Computed values

r2SCAN on r2SCAN+rVV10 geometries predicts that a Zr atom (bonded to 3 N, H and 2 C, and to W of the surface) of intact adsorbed ZrCp(NMe2)3 on pristine tungsten (110) substrate (coverage 0.88 per nm²) (remark: partly dissociated, with a bond stretched by over 18%) has a ground-state partial charge on Zr from Bader analysis of 2.13 e, a Bader charge of Zr with the core hole (hole charge included) of 1.81 e and a gain in QTAIM electron population of the adsorbate due to the core hole (exaggerates the charge transfer) of 1.09.
r²SCAN gives Zr substituting for Ru in amorphous Ru70Ta30 (mean over sites) (remark: a learned potential made the glass) a Bader charge of Zr of 1.41 e, a VB(Zr) of 12.6 Å³, a Zr magnetic moment of 0 Bohr magnetons and a shortest Zr–X distance (X = any atom) of 2.56 angstrom.
r2SCAN on r2SCAN+rVV10 geometries predicts that a Zr atom (in ClZr; bonded to Cl, and to 3 O of the surface) of the adsorbed product of the step O-H* + (O)2ZrCl2* → (O)3ZrCl* + HCl (earlier: ZrCl4 binds at O-H and loses Cl as HCl, then the grafted group loses Cl as HCl to another O-H) on hydroxyl-terminated α-Al2O3(0001) at a bridging OH coverage of 15.3 nm⁻² (coverage 0.73 per nm²) (remark: the product may have lower forms) has a ground-state partial charge on Zr from Bader analysis of 2.53 e, a Bader charge of Zr with the core hole (hole charge included) of 2.57 e and a gain in QTAIM electron population of the adsorbate due to the core hole (exaggerates the charge transfer) of 0.73.
r²SCAN predicts that a complex of a Ba dopant on a Hf site and a Zr dopant on a Hf site in baddeleyite-type HfO2 (charge -2, atom: Zr with 7 O at 1.93 to 2.28 Å, part of the defect) has a ground-state q_Bader(Zr) of 2.62 e.
r2SCAN on r2SCAN+rVV10 geometries predicts that a surface Zr atom (bonded to 5 O, and to O of the adsorbate; 1.1 Å below the adsorbate-free surface's top heavy atom) beside intact adsorbed EtCOOH on clean m-ZrO2(-111) (coverage 0.75 per nm²) (remark: at best metastable, as a reacted form is lower; a bond of the surface opens) has a ground-state partial charge on Zr from Bader analysis of 2.64 e and a Bader charge of Zr with the core hole (hole charge included) of 2.68 e.
r²SCAN predicts that a Zr dopant on a Si site in MoSi2 (No. 139) has a Bader charge on Zr of 1.42 e, a local magnetic moment on Zr of 0 Bohr magnetons, a defect relaxation volume of 12.3 Å³, a shortest Zr-Mo interatomic distance of 2.68 angstrom and a shortest Zr-Si interatomic distance of 2.69 angstrom.